First-principles data

[DFT (r2SCAN)] ScAl2B5N8 (space group Cm) (remark: doubtful: the cell and its end members may not have kept one structure): energy of mixing from Al3B5N8 and Sc3B5N8 in the Cm structure = 141.8 meV/atom